First-principles data

tetragonal Sn2CaSrO6 in P4/mmm, #123
functional: GGA-PBE
remark: doubtful
m_h* (harmonic average over directions): 1.036 m_e

BaSrHfTiO6 in Cm, +2% uniaxial strain along [001], other dimensions held
functional: GGA-PBE
remark: doubtful
m_h* (harmonic average over directions): 1.474 m_e

monoclinic Ga3In5Te3Se5 in Cm, #8, -3% uniaxial strain along [010], other dimensions held
functional: PBE+D3(BJ)
m_h* (harmonic average over directions): 0.126 m_e
energy relative to the unstrained structure: 5.914 meV atom⁻¹
uniaxial stress (tension positive): -2.144 GPa

GeSc4Te7 in P-3m1, -0.8% biaxial strain in the (0001) plane
functional: rev-vdW-DF2
m_h* (harmonic average over directions): 0.356 m_e
energy relative to the unstrained structure: 1.077 meV atom⁻¹
mean in-plane normal stress in the tension-positive convention: -0.690 GPa